First-principles data

When the point defect Zn_Ag in Au3Ag2Bi3 (P6_3/mcm) (substituted fraction x = 1/8) is calculated with HSE06 hybrid DFT, the density of states within about 0.4 eV of the Fermi energy is 0.323 states/eV per atom.
When a neutral P vacancy in B6N5P (Pmm2) (48-atom cell) is calculated with DFT (PBEsol), the density of states within about 0.4 eV of the Fermi energy is 0.062 states/eV per atom.
When a vanadium-on-chromium substitution (12-fold site) in Cr23C6 (Fm-3m) (substituted fraction x = 1/23) is calculated with DFT (PBEsol), the density of states within about 0.4 eV of the Fermi energy is 0.841 states/eV per atom.
We ran HSE06 hybrid DFT on the point defect Ba_Gd in gadolinium sesquicarbide (I-43d) (Ba doping level: 12.5%) and found that its density of states within about 0.4 eV of the Fermi energy is 0.292 states/eV per atom, its spin polarization P close to the Fermi level is -8.16 %, its total spin moment ms of the cell is 51.96 Bohr magnetons and its maximum atom-resolved spin moment is 7.170 Bohr magnetons.
When Sc5Si3 (I4/mcm) is calculated with DFT (PBEsol), the density of states within about 0.4 eV of the Fermi energy is 1.024 states/eV per atom.
When YRu2GeP (I4mm) is calculated with HSE12, the density of states within about 0.4 eV of the Fermi energy is 0.263 states/eV per atom.
We ran r2SCAN+rVV10 on PtAu2Zn (P4mm) and found that its density of states within about 0.4 eV of the Fermi energy is 0.286 states/eV per atom.
When the point defect Zn_Ni (4-fold site) in Ni5B3 (Fmmm) (substituted fraction x = 1/20) is calculated with r2SCAN meta-GGA, the density of states within about 0.4 eV of the Fermi energy is 0.465 states/eV per atom.
When the point defect Ti_Ta in Ba3LaTa2O9 (P-3m1) (substituted fraction x = 1/6) is calculated with r2SCAN-L, the density of states within about 0.4 eV of the Fermi energy is 0.221 states/eV per atom.
We ran HSE06 hybrid DFT on Mn substituting for W in WAl5 (P6322) (1 in 6) and found that its density of states within about 0.4 eV of the Fermi energy is 0.171 states/eV per atom.
We ran HSEsol on NbPtGe (Pnma) and found that its density of states within about 0.4 eV of the Fermi energy is 0.425 states/eV per atom.
We ran optB88-vdW on Cd substituting for Au in CaPdAu (C2/m) (1 in 12) and found that its density of states within about 0.4 eV of the Fermi energy is 0.372 states/eV per atom.
When the point defect Ga_i^{0} in GaB4P5 (R3m) (cell size N_atoms = 40) is calculated with v2-sregTM (remark: doubtful: the average over energy may be far from the value at the Fermi level itself, and can even change the other way), the density of states within about 0.4 eV of the Fermi energy is 0.076 states/eV per atom.
When the point defect N_C^{0} in Sc4CNSe2 (P2/m) (cell size N_atoms = 32) is calculated with HISS, the density of states within about 0.4 eV of the Fermi energy is 0.261 states/eV per atom.
When a neutral O vacancy (site 1 of 3) in BaNbP2O8 (C2/m) (36-atom cell) is calculated with DFT (PBEsol), the density of states within about 0.4 eV of the Fermi energy is 0.320 states/eV per atom.
When Hg substituting for In (site 1 of 2) in PtPd12In3 (P4/mmm) (1 in 6) is calculated with r2SCAN+SOC, the density of states within about 0.4 eV of the Fermi energy is 0.891 states/eV per atom.